Calculated properties

trigonal Bi3Te2Se (P3m1), -4.5% [1-100] uniaxial strain, lateral dimensions fixed; GFN1-xTB (tight binding); ΔE vs. the undeformed cell: 24.82 meV atom⁻¹; uniaxial stress σ (positive in tension): -6.411 GPa
tetragonal PbSnS2 (P4/mmm); PBEsol; volumetric mass density: 6.549 g/cm^3; average nearest-neighbor distance: 2.913 angstrom; vs measured: PbSnS2 (teallite, GeS type, Pnma): density 6.501 g/cm³ (298 K, X-ray diffraction)